r²SCAN gives Rh7Ir2 (space group P-31m) a ratio of the second-greatest to the greatest of the three principal plasma energies of 1, a share of sunlight that a flat surface absorbs of 17 %, a transmittance of daylight through a film 10 nm thick of 9 %, a plasmonic quality −ε1/ε2 at 633 nm of 0.99, a reflectance at 633 nm of 81 % and a contrast of the reflectance between polarisations at 633 nm of 0 points.
r²SCAN predicts that hexagonal yttrium disilicide has a ratio of the second-greatest to the greatest of the three principal plasma energies of 1, a share of sunlight that a flat surface absorbs of 30 %, a transmittance of daylight through a film 10 nm thick of 21 %, a plasmonic quality −ε1/ε2 at 633 nm of 0.85, a reflectance at 633 nm of 71 % and a contrast of the reflectance between polarisations at 633 nm of 26 points.
r²SCAN predicts that cubic strontium nickelate (SrNiO₃) (space group Pm3̄m, no. 221) has a ratio of the second-greatest to the greatest of the three principal plasma energies of 1, a share of sunlight that a flat surface absorbs of 42 %, a transmittance of daylight through a film 200 nm thick of 0.00 %, a plasmonic quality −ε1/ε2 at 555 nm of 0.92, a reflectance at 555 nm of 55 % and a contrast of the reflectance between polarisations at 555 nm of 0 points.
r2SCAN+rVV10 gives Ba2Cd3In (space group Cm) a ratio of the second-greatest to the greatest of the three principal plasma energies of 0.94, a share of sunlight that a flat surface absorbs of 42 %, a transmittance of daylight through a film 200 nm thick of 0.00 %, a plasmonic quality −ε1/ε2 at 555 nm of 0.44, a reflectance at 555 nm of 55 % and a contrast of the reflectance between polarisations at 555 nm of 15 points.
r²SCAN gives NbW4Si10 (space group I4/mmm) a ratio of the second-greatest to the greatest of the three principal plasma energies of 1, a share of sunlight that a flat surface absorbs of 55 %, a transmittance of daylight through a film 200 nm thick of 0.00 %, a plasmonic quality −ε1/ε2 at 555 nm of 0.00, a reflectance at 555 nm of 47 % and a contrast of the reflectance between polarisations at 555 nm of 10 points.
r²SCAN predicts that orthorhombic CuCo₂Ge₂ (space group Pmma, no. 51) has a ratio of the second-greatest to the greatest of the three principal plasma energies of 0.64, a share of sunlight that a flat surface absorbs of 47 %, a transmittance of daylight through a film 200 nm thick of 0.00 %, a plasmonic quality −ε1/ε2 at 555 nm of 0.00, a reflectance at 555 nm of 42 % and a contrast of the reflectance between polarisations at 555 nm of 4 points.
r²SCAN predicts that trigonal Al₃Cu₂ (space group P3̄m1, no. 164) has a ratio of the second-greatest to the greatest of the three principal plasma energies of 1, a share of sunlight that a flat surface absorbs of 37 %, a transmittance of daylight through a film 200 nm thick of 0.00 %, a plasmonic quality −ε1/ε2 at 555 nm of 0.00, a reflectance at 555 nm of 58 % and a contrast of the reflectance between polarisations at 555 nm of 4 points.
r²SCAN predicts that hexagonal SnHfSc (space group P6₃/mmc, no. 194) has a ratio of the second-greatest to the greatest of the three principal plasma energies of 0.54, a share of sunlight that a flat surface absorbs of 47 %, a transmittance of daylight through a film 10 nm thick of 26 %, a plasmonic quality −ε1/ε2 at 633 nm of 0.00, a reflectance at 633 nm of 51 % and a contrast of the reflectance between polarisations at 633 nm of 0 points.
r²SCAN gives Ta3Al2C (space group P4132) a ratio of the second-greatest to the greatest of the three principal plasma energies of 1, a share of sunlight that a flat surface absorbs of 45 %, a transmittance of daylight through a film 200 nm thick of 0.00 %, a plasmonic quality −ε1/ε2 at 555 nm of 0.00, a reflectance at 555 nm of 53 % and a contrast of the reflectance between polarisations at 555 nm of 0 points.
r²SCAN predicts that C14 Fe₂Sc (space group P6₃/mmc, no. 194) has a ratio of the second-greatest to the greatest of the three principal plasma energies of 1, a share of sunlight that a flat surface absorbs of 42 %, a transmittance of daylight through a film 10 nm thick of 21 %, a plasmonic quality −ε1/ε2 at 633 nm of 0.00, a reflectance at 633 nm of 57 % and a contrast of the reflectance between polarisations at 633 nm of 2 points.
r²SCAN predicts that orthorhombic Zn₃Cu₇Li₂ (space group Fmmm, no. 69) has a ratio of the second-greatest to the greatest of the three principal plasma energies of 0.94, a share of sunlight that a flat surface absorbs of 16 %, a transmittance of daylight through a film 10 nm thick of 50 %, a plasmonic quality −ε1/ε2 at 633 nm of 4.43, a reflectance at 633 nm of 90 % and a contrast of the reflectance between polarisations at 633 nm of 3 points.
r²SCAN gives tetragonal BiLaSr (space group I4/mmm, no. 139) a ratio of the second-greatest to the greatest of the three principal plasma energies of 1, a share of sunlight that a flat surface absorbs of 59 %, a transmittance of daylight through a film 10 nm thick of 39 %, a plasmonic quality −ε1/ε2 at 633 nm of 0.00, a reflectance at 633 nm of 33 % and a contrast of the reflectance between polarisations at 633 nm of 10 points.
r²SCAN gives orthorhombic Mo₅Nb (space group Cmmm, no. 65) a ratio of the second-greatest to the greatest of the three principal plasma energies of 0.97, a share of sunlight that a flat surface absorbs of 33 %, a transmittance of daylight through a film 200 nm thick of 0.00 %, a plasmonic quality −ε1/ε2 at 555 nm of 0.00, a reflectance at 555 nm of 59 % and a contrast of the reflectance between polarisations at 555 nm of 1 points.
r²SCAN gives Zr5GeSb3 (space group P63/mcm) a ratio of the second-greatest to the greatest of the three principal plasma energies of 0.76, a share of sunlight that a flat surface absorbs of 43 %, a transmittance of daylight through a film 10 nm thick of 29 %, a plasmonic quality −ε1/ε2 at 633 nm of 0.13, a reflectance at 633 nm of 55 % and a contrast of the reflectance between polarisations at 633 nm of 11 points.
r2SCAN+rVV10 gives orthorhombic Hg₃SeS₂ (space group Imm2, no. 44) (remark: only rough, in a semimetal) a ratio of the second-greatest to the greatest of the three principal plasma energies of 0.81.
r²SCAN gives orthorhombic Ti₄SiN₂ (space group Cmcm, no. 63) a ratio of the second-greatest to the greatest of the three principal plasma energies of 0.75, a share of sunlight that a flat surface absorbs of 43 %, a transmittance of daylight through a film 10 nm thick of 28 %, a plasmonic quality −ε1/ε2 at 532 nm of 0.045, a reflectance at 532 nm of 49 % and a contrast of the reflectance between polarisations at 532 nm of 6 points.